{"formula": "NaLi2Ba3H9", "sg": "No. 164", "case": "at 300 K", "xc": "DFT (r2SCAN)", "cutoff frequency for 50% of the phonon heat transport [cm⁻¹]": 55, "cutoff frequency for 90% of the phonon heat transport [cm⁻¹]": 100}